CHGNet 0.3.0+D3(BJ) (machine-learned potential) run on tetragonal SrTiO3 (space group I4/mcm), (100) surface, 5.5 Å film finished: surface energy per unit area = 1.1 J/m²
PET-OMat-S (machine-learned potential) run on Li3Sb (space group Fm-3m), (110) surface, 18.5 Å film finished: surface energy per unit area = 0.5 J/m²
r2SCAN meta-GGA run on HfSi4C5(1 0 0) surface (space group I-4, No. 82), 7.1 Å film finished: surface energy per unit area = 3.7 J/m²
r2SCAN meta-GGA run on hexagonal cadmium(II) sulfide(10-10) surface, 14.6 Å film (remark: doubtful: it includes the strain energy of another functional's geometry) finished: surface energy per unit area = 0.4 J/m²
MACE-MPA-0 (machine-learned potential) run on InGaO3 (space group R-3), (0001) surface, 9.5 Å film finished: surface energy per unit area = 1.2 J/m²
MACE-MPA-0 (machine-learned potential) run on dicalcium stannate(1 0 0) surface (space group Pbam, No. 55), 8.6 Å film finished: surface energy per unit area = 1.6 J/m²
spline MEAM (force field) run on wolfram(1 1 0) surface (space group Im-3m, No. 229), 11.2 Å film finished: surface energy per unit area = 2.9 J/m²; vs measured: W (Im-3m): mean surface energy = 2.9 J/m²
EAM (force field) run on B11 AgTi(1 0 0) surface (space group P4/nmm, No. 129), 7.2 Å film finished: surface energy per unit area = 1.3 J/m²